Computed values

hybrid DFT (HSE06) run on Zn4SeS3 (P-43m), Cl_S, ordered phase of the alloy finished: d_min(Cl–Zn), q = -1 = 2.30 Å, displacement of Cl from the lattice site in charge state -1 = 0.87 Å